crystal, symmetry, case, method, substitution energy [eV]
HfGe3O8, P2/m, "Si substituting for Ge (site 2 of 2), 1 in 12", r2SCAN+D3(BJ), -2.72
CdHgSSe, "Cm, monoclinic", "bismuth incorporated on the sulfur sublattice (site 1 of 4), 1 out of 8", r2SCAN meta-GGA, 2.21